Simulation summary

Calculations on a neutral N monovacancy (site 5 of 7) in triclinic ZrHf₇CN₇ in P1, triclinic (32-atom cell, chemical potentials of the pure elements) with r2SCAN meta-GGA (remark: doubtful: it includes the strain energy of another functional's geometry) yield an energy of formation of 3.72 eV.
Calculations on a (010)-oriented surface of orthorhombic NiSi (nickel monosilicide) in Pmmn, orthorhombic (9.8-Å-thick slab) with r2SCAN meta-GGA (remark: doubtful: it includes the strain energy of another functional's geometry) yield a surface energy of 1.80 J m⁻².
With DFT (PBEsol), we obtain for the (001) surface of Fe2Mn in I4/mmm (21.1 Å film) (remark: doubtful) a surface energy of 3.19 J m⁻².
With revPBE+D3(BJ), we obtain for tetragonal Zn₂MgSrRb₄F₁₂ in I4/mmm, tetragonal (remark: doubtful: it includes the strain energy of another functional's geometry) an E_f of -2.89 eV atom⁻¹.
With r2SCAN meta-GGA, we obtain for Cd2PCl in R3m an E_f of -0.50 eV atom⁻¹.
With DFT-LDA, we obtain for a sheet of Ge4STeSe2 (remark: doubtful: it includes the strain energy of another functional's geometry) a mixing energy relative to isostructural Ge₄SSe₃ and Ge₄STe₃ sheets of 12.82 meV per atom.
Calculations on a neutral Ti-on-Te antisite (next to 3 Hf) in trigonal ordered Hf₀.₅Ti₀.₅Te₂ in P3̄m1, trigonal (24-atom supercell) with PBE+D3(BJ) yield an average outward relaxation of the first-neighbor shell around the defect of -0.154 Å and a maximum displacement of a host atom from its unrelaxed position of 0.213 Å.
With DFT (PBEsol), we obtain for a film with its surfaces parallel to the (001) planes of PtCo (~9 Å thick ({311} of the parent cubic lattice), outermost Pt replaced by Ni) an electron work function of 4.98 eV.
Calculations on a neutral I monovacancy in tetragonal AlPd₄RuI₂ in I4/mmm, tetragonal (32-atom cell, chemical potentials of the pure elements) with DFT (PBE) (remark: doubtful: it includes the strain energy of another functional's geometry) yield an energy of formation of 1.17 eV.
Calculations on the (110) surface of zinc-blende SiGe in F-43m (9.9 Å film, hydrogen-capped) with DFT (PBEsol) (remark: doubtful: it includes the strain energy of another functional's geometry) yield a surface energy referenced to the bulk and molecular H₂ of 0.241 J m⁻².
Calculations on the (111) cubic WTl₂Cl₆ surface in Fm3̄m, cubic (17.4-Å-thick slab) with DFT (PBE) yield a surface energy of 0.04 J m⁻².
Calculations on the (112̄0) hexagonal close-packed rhodium surface (6.8-Å-thick slab) with rev-vdW-DF2 yield a density of electronic states g(E) within roughly 0.2 eV on either side of the Fermi level of 1.985 states/eV per atom.
Calculations on orthorhombic ordered Zr₀.₅Ti₀.₅PtSi in Pmn2₁, orthorhombic with DFT-LDA (remark: doubtful: it includes the strain energy of another functional's geometry) yield an E_f of -1.14 eV atom⁻¹.
Calculations on N-site Se (next to 4 In and 2 Y) in cubic In₃YN₄ in Pm3̄m, cubic (substituted fraction x = 1/16) with DFT (PBE) yield a ΔE_sub of 1.00 eV.
With r²SCAN+rVV10, we obtain for orthorhombic ordered Hf₁.₅Zr₀.₅CN in Pmm2, orthorhombic a density of electronic states g(E) within roughly 0.4 eV on either side of the Fermi level of 0.195 states/eV per atom.
Calculations on tetragonal Sn₂Pb₃Ca₂Sb in P4̄m2, tetragonal with RPBE (remark: doubtful: it includes the strain energy of another functional's geometry) yield an E_f of -0.32 eV atom⁻¹.